{"formula": "Ag3MgSn", "sg": "R-3m, no. 166", "xc": "r2SCAN+rVV10", "average volume per atom [Å³/atom]": 18.6}
{"formula": "Mn2O5Y", "sg": "Pbam, no. 55", "xc": "r2SCAN+rVV10", "average volume per atom [Å³/atom]": 10.8}